Simulation summary

## (110)-oriented B1 barium sulphide surface, 4.4 Å thick film
SevenNet-l3i5 (machine-learned potential) results
surface energy: 0.44 J m-2

## MgHfB₄ [Pmmm], neutral vacant boron site (site 1 of 2), supercell size: 24 atoms, reference: pure elements
PBEsol results
defect formation energy: 2.83 eV

## (001)-oriented NaCl-type thallous iodide surface, 3.6 Å thick film
HSE06 results
ionisation energy: 5.82 eV
observed: TlI (Cmcm): ionisation energy 5.6 eV (p-type)

## AlIn₅P₂As₃Sb [P1]
PBE results
ΔHf: -0.24 eV per atom